Simulation summary

* Si(001)-(2×1) slab with the remaining surface sites passivated by hydrogen, band of the rock of SiH3 bonded to Si (2 modes per cell) at the reacting site after the step Si2H6(g) → Si2H5* + H* (at the two atoms of one dimer (bare Si and bare Ge)), cell area 2.4 nm²: PBEsol (remark: not checked against measurements; the product may have lower forms; rough, from few k-points) infrared intensity (per cell, summed over both in-plane directions) 36 km/mol